We ran r²SCAN on an O atom (bonded to 1 In and 3 Zn; 2.68 Å from the defect) at an O vacancy (charge +2; the missing O was bonded to 1 In and 3 Zn; nearest metals Zn at 2.0 Å, In at 2.2 Å, Zn at 2.4 Å, Zn at 2.7 Å and Zn at 3.3 Å) in amorphous form of InGaZnO₄ (remark: not checked against measurements; a learned potential made the glass; includes a lasting rearrangement of the glass; without the cell's charged background, about 0.2 eV higher per unit of positive charge; with the core hole its sign may differ) and found that its initial-state O 1s binding-energy shift (relative to its element's mean in the defect-free film) is 0.07 eV and its initial-state O 1s binding-energy shift (relative to the same atom without the defect) is 0.31 eV.